transition-state theory on rev-vdW-DF2//r2SCAN+rVV10 run on amorphous HfO₂ bearing 6.7 fluorine atoms per square nanometer, reaction [C2H6N]* + MoCl5 → Cl* + [C2H6N]MoCl4 at a full inhibitor layer of (dimethylamino)trimethylsilane (bound by SiMe3(NMe2) + F* → C2H6N* + SiC3H9F; 2.5 per nm²), 1.19 nm² surface unit cell, gas-phase pressure of 10 Pa (remark: not checked against measurements; an unconfirmed saddle; one patch of a glass that a learned potential made; the slab has a lower form; with estimated vibrations) finished: Arrhenius activation energy of the reaction from the adsorbed state (400 °C) = 0.87 eV, log10 of the rate constant of the reaction from the adsorbed state in s⁻¹ (400 °C) = 4.6, log10 of the reaction probability per collision (400 °C) = -7.1
transition-state theory on optB88-vdW//r2SCAN+rVV10 run on bare (0001) face of ruthenium, reaction Ru(tmm)(CO)3 → Ru(tmm)(CO)3* (between the inhibitors; Ru(tmm)(CO)3 = tricarbonyl(trimethylenemethane)ruthenium) at a full inhibitor layer of acetone (bound by acetone → C3H5O* + ½ H2; 4.4 per nm²), less one molecule per cell,, 1.57 nm² surface unit cell, gas-phase pressure of 10 Pa (remark: not checked against measurements; a lower path may exist; from a constrained structure, not a true saddle; the inhibitors move aside, over an unknown barrier; the top may be a constrained point on the way into the layer; with estimated vibrations) finished: Arrhenius activation energy of the reaction from the adsorbed state (250 °C) = 0.73 eV, log10 of the rate constant of the reaction from the adsorbed state in s⁻¹ (250 °C) = 5.8, log10 of the reverse rate constant in s⁻¹ (250 °C) = -7.5, log10 of the reaction probability per collision (250 °C) = -3.6
transition-state theory on rev-vdW-DF2//r2SCAN+rVV10 run on amorphous Al2O3 with 7.2 F per nm², reaction Ru(PhEt)(Et-chd) → Ru(PhEt)* + Et-chd (Ru(PhEt)(Et-chd) = (1-ethyl-1,4-cyclohexadiene)(ethylbenzene)ruthenium), 1.11 nm² cell, gas at 10 Pa (remark: this method missed its lab check on sticking probabilities; a higher saddle may lie on the way; a lower path may exist; crowded by its periodic images; one patch of a glass that a learned potential made; the saddle may be that of another motion; the slab has a lower form) finished: Arrhenius activation energy of the reaction from the adsorbed state (250 °C) = 2.25 eV, log10 of the rate constant of the reaction from the adsorbed state in s⁻¹ (250 °C) = -6.1, log10 of the reverse rate constant in s⁻¹ (250 °C) = 9.8, log10 of the reaction probability per collision (250 °C) = -13.7
transition-state theory on rev-vdW-DF2//r2SCAN+rVV10 run on bare (110) face of tungsten, reaction WF6 → WF5* + F* at a full inhibitor layer of acetic acid (bound by AcOH → C2H3O2* + ½ H2; 7.4 per nm²), less one molecule per cell,, 1.48 nm² surface unit cell, gas-phase pressure of 10 Pa (remark: not checked against measurements; from a constrained structure, not a true saddle; the adsorbed precursor is ionized, so this holds only at about one per cell; the inhibitors move aside, over an unknown barrier; with estimated vibrations) finished: Arrhenius activation energy of the reaction from the adsorbed state (400 °C) = 2.45 eV, log10 of the rate constant of the reaction from the adsorbed state in s⁻¹ (400 °C) = -7.3, log10 of the forward rate per site in s⁻¹, ignoring the reverse reaction (400 °C) = -12.4